Crystal; System; Method; Remark; Total electron ionization cross section at 70 eV [Å²]; Total electron ionization cross section at 100 eV [Å²]; Total electron ionization cross section at 200 eV [Å²]; Total electron ionization cross section at 500 eV [Å²]; Total electron ionization cross section at 1000 eV [Å²]
gaseous AlMe(NH2)2; name: diamido(methyl)aluminium; binary-encounter-Bethe (BEB) theory on G0W0 levels//ωB97X-D3(BJ); not checked against measurements; 12.0; 11.6; 9.07; 5.25; 3.17